{"formula": "Mg3V2O8 (magnesium orthovanadate)", "sg": "R-3m, rhombohedral", "case": "H substitutional on O (H_O) (3-fold site), on 1 of 32 sublattice sites", "xc": "LDA", "remark": "doubtful: it includes the strain energy of another functional's geometry", "ΔE_sub [eV]": 4.88}
{"formula": "Ba3ZrTi2O9", "sg": "Amm2, orthorhombic", "case": "F substitutional on O (F_O) (next to 1 Ti), on 1 of 18 sublattice sites", "xc": "HSE", "remark": "doubtful: it includes the strain energy of another functional's geometry", "ΔE_sub [eV]": 0.01}
{"formula": "MgCd3Zn2O6", "sg": "R3", "case": "La substituting for Mg, 1 in 4", "xc": "r²SCAN", "ΔE_sub [eV]": -1.96}
{"formula": "Na2CaPbCl6", "sg": "R3, rhombohedral", "case": "Br substitutional on Cl (Br_Cl) (site 2 of 2), on 1 of 18 sublattice sites", "xc": "WC", "remark": "doubtful: it includes the strain energy of another functional's geometry", "ΔE_sub [eV]": 0.34}